DFT results

[RPBE//rev-vdW-DF2] reaction Ru(PhEt)(chd)* → Ru(PhEt)* + chd* on Ru(0001) precovered with 0.6 PhEt per nm², 1.59 nm² cell, PhEt: ethylbenzene, chd: 1,3-cyclohexadiene (remark: the barrier may be too high, as the path starts above the reactants' lowest state; further bonds break past the saddle; the reactant is unbound in this method, so this means little): reaction barrier measured from the adsorbed reactant = 4.13 eV
[rev-vdW-DF2] reaction Rh(EtCp)(cod)* → Rh(cyclo[CH2CH2CHCHCH2CHCHCH])(EtCp)* + H* on Rh(211) precovered with 11.2 H per nm², 1.78 nm² cell, cod: 1,5-cyclooctadiene (remark: this method missed its lab check on clean surfaces' barriers; an adsorbate's ring lies on the surface, and has nearly left its metal; the barrier may be too high, as the path starts above the reactants' lowest state): reaction barrier measured from the adsorbed reactant = 0.97 eV
[rev-vdW-DF2] IrCl(CO)* → IrCl* + CO* on I-precovered (4.9 nm⁻²) Al/Ir-terminated IrAl(110), 1.02 nm² cell (remark: this method missed its lab check on clean surfaces' barriers): reaction barrier measured from the adsorbed reactant = 1.73 eV, transition-state energy relative to the separately adsorbed products = 1.99 eV, transition-state energy relative to that on the clean surface, both referenced to the gas phase = 1.19 eV
[rev-vdW-DF2] the reaction CH3N* → CH3* + N* on Al/Ru-terminated RuAl(110) (remark: this method missed its lab check): reaction barrier measured from the adsorbed reactant = 1.50 eV